Simulation summary

Calculations on COOH on Cl-precovered Mo(321) (7.2 Cl/nm²) (periodic surface cell of 1.11 square nanometres) with rev-vdW-DF2 yield a net Bader charge on the adsorbate of -0.74 e, a work function change on adsorption of 0.13 eV and a highest harmonic wavenumber of the adsorbate of 3356 cm-1.
With rev-vdW-DF2, we obtain for CH3CH(CH3)C(CH3)CH3 on Al/Ru-terminated RuAl(110) (remark: some starts fell apart, so it may be short-lived) a net Bader charge on the adsorbate of -0.20 e, a work function change on adsorption (one adsorbate per 1.01 nm²) of -0.97 eV and a highest harmonic wavenumber of the adsorbate of 3029 cm-1.
Calculations on CHCHCHCHC on (131)-oriented C54 TiSi2 with a mixed Si/Ti terminating layer (crystal axes chosen so that a < b < c) with rev-vdW-DF2 yield a net Bader charge on the adsorbate of -2.94 e, a work function change on adsorption (one adsorbate per 1.11 nm²) of -0.30 eV and a highest harmonic wavenumber of the adsorbate of 3084 cm-1.
With rev-vdW-DF2, we obtain for CCHCHC adsorbate on Ni2Al3(10-11), Al-terminated a net Bader charge on the adsorbate of -4.21 e, a work function change on adsorption (one adsorbate per 1.21 nm²) of -0.10 eV and a highest harmonic wavenumber of the adsorbate of 3022 cm-1.
Calculations on HCO(ads) on CH2CHCH2-precovered Ir(211) with a CH2CHCH2 areal density of 1.8 × 10^14 cm⁻² (periodic surface cell of 1.09 square nanometres) with rev-vdW-DF2 yield a net Bader charge on the adsorbate of -0.38 e, a work function change on adsorption of 0.12 eV and a highest harmonic wavenumber of the adsorbate of 2847 cm-1.
With rev-vdW-DF2, we obtain for atomic Zn on Zn-precovered Ru(0001) (15.7 Zn/nm²) (periodic surface cell of 1.02 square nanometres) a net Bader charge on the adsorbate of 0.06 e, a work function change on adsorption of -0.31 eV and a highest harmonic wavenumber of the adsorbate of 107 cm-1.
Calculations on SiHI2 adsorbed on Ni/Si-terminated NiSi(111) precovered with 0.6 iPr-dad per nm² (1.54 nm² cell, iPr-dad: 1,4-diisopropyl-1,4-diazabutadiene) with rev-vdW-DF2 yield a net Bader charge on the adsorbate of -0.31 e, a work function change on adsorption of 0.34 eV and a highest harmonic wavenumber of the adsorbate of 2099 cm-1.
Calculations on SiHCl3 adsorbed on Ta-precovered (17.7 nm⁻²) Si-terminated TaSi2(10-12) (periodic surface cell of 1.53 square nanometres) with rev-vdW-DF2 (remark: an adsorbed state may be short-lived; it may split as it lands; the layer has a lower arrangement that the search missed) yield a net Bader charge on the adsorbate of -0.23 e, a work function change on adsorption of -0.55 eV and a highest harmonic wavenumber of the adsorbate of 2185 cm-1.
Calculations on the SiHI2 adsorbate on a tetragonal MoSi2(112) slab with Si termination and a pre-existing Br adlayer of 6.5 atoms nm⁻² (periodic surface cell of 1.24 square nanometres) with rev-vdW-DF2 (remark: the surface itself rearranges; the layer rearranges into a higher form than its reference, and a lower one may exist; the layer has a lower arrangement that the search missed) yield a net Bader charge on the adsorbate of -0.04 e, a work function change on adsorption of -0.19 eV and a highest harmonic wavenumber of the adsorbate of 2134 cm-1.
With rev-vdW-DF2, we obtain for the NiCl2 adsorbate on the NiAl(110) slab with mixed Al–Ni termination and a pre-existing H adlayer of 12.8 atoms/nm² (periodic surface cell of 0.94 square nanometres) (remark: the layer rearranges into a higher form than its reference, and a lower one may exist) a net Bader charge on the adsorbate of -1.07 e, a work function change on adsorption of 0.41 eV and a highest harmonic wavenumber of the adsorbate of 303 cm-1.
With rev-vdW-DF2, we obtain for CoCl on CH3-covered, Si-terminated CoSi2(111) (CH3 coverage 5.4 nm⁻²) (periodic surface cell of 1.12 square nanometres) (remark: the surface itself rearranges) a net Bader charge on the adsorbate of -0.83 e, a work function change on adsorption of 0.24 eV and a highest harmonic wavenumber of the adsorbate of 278 cm-1.
With rev-vdW-DF2, we obtain for CuCl on Al-terminated θ-CuAl2(001) with 6.2 preadsorbed C2H5 per nm² (periodic surface cell of 1.46 square nanometres) (remark: the surface itself rearranges; the layer has a lower arrangement that the search missed) a net Bader charge on the adsorbate of -0.96 e, a work function change on adsorption of 0.07 eV and a highest harmonic wavenumber of the adsorbate of 265 cm-1.